## ordered BaHf0.5Ti0.5O3 [Fm-3m, cubic]
r2SCAN meta-GGA results
bulk/shear modulus ratio: 1.58
longitudinal speed of sound: 6.68 km/s
v_t: 3.92 km/s
average sound speed v_avg: 4.34 km/s
Debye temperature: 542 K
glass limit of κ_lat: 1.4 W m-1 K-1